formula & case & method & remark & effect of solute on work of separation, per solute atom, Rice-Wang (positive = cohesion-enhancing, negative = embrittling), ground-state solute site on either fracture surface [eV] \\
\hline
Bi at the [001] Σ13 (320) symmetric tilt grain boundary in fcc Cu & 0.69 nm² per solute atom & PBEsol & only its sign in r2SCAN was checked against measurements & -1.63 \\